Calculated properties

We ran r²SCAN+rVV10 on a single Ta adatom on the Ir(111) surface and found that its distance to the nearest Ir atom (at the easiest hop's saddle) is 2.32 Å, its height above the clean surface's outermost atom (at the easiest hop's saddle) is 1.81 Å, its Bader charge (at the easiest hop's saddle) is 1.22 e and its magnitude of its Hirshfeld spin moment (at the easiest hop's saddle) is 0.00 μB.